Simulation summary

formula, space group, case, functional, remark, formation energy [eV]
ordered Mg₀.₅Cd₀.₂₅Zn₀.₂₅O, "P4/mmm, #123", "V_{O}⁰ center (next to 1 Cd, 3 Mg and 2 Zn), relative to the pure elements, supercell of 32 atoms", MS0, doubtful: it includes the strain energy of another functional's geometry, 4.41
Zr₅C₄N, "Immm, #71", "V_{C}⁰ center (site 2 of 2), relative to the pure elements, supercell of 30 atoms", r2SCAN+SOC, doubtful: it includes the strain energy of another functional's geometry, 1.59
Sr₁₄CaMg, "P4/mmm, #123", "Ca_{Sr}⁰ center (site 3 of 5), relative to the pure elements, supercell of 32 atoms", PET-OMat-S (machine-learned potential), -, 0.02
Ir₂RhCo₄Ni, "P4/mmm, #123", "Co_{Ni}⁰ center, relative to the pure elements, supercell of 32 atoms", r²SCAN, -, 0.08
In₆AsSb₅, "C2, #5", "V_{Sb}⁰ center (site 2 of 5), relative to the pure elements, supercell of 36 atoms", N12, doubtful: it includes the strain energy of another functional's geometry, 2.26
Ta₄NbMo₂C₇, "Cm, #8", "V_{C}⁰ center (next to 1 Mo, 2 Nb and 3 Ta), relative to the pure elements, supercell of 42 atoms", r²SCAN, -, 0.35
LaZnPS, "R-3m, #166", "V_{Zn}⁰ center, relative to the pure elements, supercell of 32 atoms", PET-OMat-S (machine-learned potential), -, 2.15
diindium sulfide, "R-3m, #166", "V_{S}⁰ center, 24-site supercell, μ_In at the In-rich limit", HSE, doubtful: it includes the strain energy of another functional's geometry, 0.54